Simulation summary

Compound & Symmetry & System & Functional & Remark & Result \\
\hline
monoclinic AsCdTe3 & C2/m & - & PBE+D3(BJ) & - & mean distance from As to its 4 nearest neighbours 2.563 Å \\
cubic HfO6Sr2Ti & Fm-3m & - & PBEsol & - & shear modulus (Hill average) 106.5 GPa; Young's modulus (Hill average) 267.1 GPa; Poisson's ratio (Hill average) 0.254; longitudinal speed of sound in a polycrystal 7.060 km/s; transverse speed of sound in a polycrystal 4.055 km/s; elastic Debye temperature 573.9 K \\
NaScSTe & R3m & (11-20) surface, 6.0 Å film & MS2 & - & electron affinity 3.51 eV \\
rhombohedral Ge5N8Zr & R-3m & neutral Zr_Ge (4-fold site), 28-atom host supercell, chemical potentials taken from the elemental phases & AM05 & doubtful: it includes the strain energy of another functional's geometry & defect formation energy -2.61 eV \\